formula; system; method; remark; log10(k_f/s⁻¹) with zero-point energy correction at 125 °C; log10(k_f/s⁻¹) with zero-point energy correction at 400 °C
C adatom with one dangling bond and three Si back-bonds, positioned over a second-layer C, near the 4H-SiC/SiO2 interface on the polar faces; 0.5 Å into the amorphous SiO2 from interface 1, the Si face, (0001), of 4H-SiC against SiO2, total charge +1, reaction: among the atoms of C-H + H on an anion, a step that breaks C-H and C-H and forms C-C, Si-C and H-H; HSE06 + transition-state theory with a kT/h prefactor; "one path at one site in one model; a more direct path may be much lower; more than one step, with one saddle converged; this method missed its lab check"; -22.9; -8.1